| Formula | System | Functional | Remark | Result |
|---|---|---|---|---|
| W diffusion along the coincidence interface of Mo(001) with TiN(001) | 8:9 coincidence cell, rotation angle 45°, TiN strained by -0.7% and -0.7% | RPBE | the same calculation in r2SCAN missed its lab check; an idealized interface | migration energy of the substitutional tungsten–molybdenum vacancy complex along [010] 1.85 eV; migration energy of the substitutional tungsten–molybdenum vacancy complex along [1̄00] 1.85 eV; migration energy of the W interstitial or interstitialcy along [010] 1.85 eV; migration energy of the W interstitial or interstitialcy along [1̄00] 1.85 eV |
| W diffusion along the bcc Mo Σ3[11̄0](112) STGB | - | DFT-PBEsol | the same calculation in r2SCAN missed its lab check | migration energy of the substitutional tungsten–molybdenum vacancy complex along [11̄0] 1.47 eV; migration energy of the substitutional tungsten–molybdenum vacancy complex along [111̄] 1.24 eV |